Computed values

## Ru<sub>7</sub>Ir in #225, lattice fixed to that of IrPt<sub>7</sub>
optB86b-vdW results
electronic density of states near the Fermi level (within about 0.2 eV): 1.208 states/eV per atom

## MnScAsO in #129, -0.5% isotropic strain within the (001) plane
PBEsol results
electronic density of states near the Fermi level (within about 0.2 eV): 0.318 states/eV per atom
spin polarisation of the electronic states near the Fermi level: -21.80 %
largest local magnetic moment (spin contribution): 1.662 μB
E(ε) − E(0): 0.384 meV/atom
mean biaxial stress (tension positive): -1.094 GPa